Simulation summary

Compound & Symmetry & Case & Theory & Lattice parameter along the a axis [angstrom] & Cell parameter along the b axis [angstrom] & Cell length c [angstrom] & Crystal density [g/cm3] & Average nearest-neighbour interatomic distance [angstrom] & Minimum first-shell distance around Mo [angstrom] \\
\hline
TiMo3Ge8 & Pm & -3% uniaxial strain along [100] & DFT (PBEsol) & 6.179 & 3.454 & 8.688 & 8.211 & 2.576 & 2.555 \\